NbPd9Zn2 in P4/mmm | r2SCAN | volume per atom: 14.8 Å^3/atom
tetragonal Sr₂Ag in I4/mcm | r2SCAN | imaginary part of the interband dielectric function at 0.5 eV: 53 | imaginary part of the interband dielectric function at 0.75 eV: 43 | imaginary part of the interband dielectric function at 1 eV: 28 | imaginary part of the interband dielectric function at 1.25 eV: 18 | imaginary part of the interband dielectric function at 1.5 eV: 11 | imaginary part of the interband dielectric function at 2 eV: 5.4